DFT results

1. HfNbN2 (P4/mmm): DFT (r2SCAN) cell volume per atom 11 Å³ per atom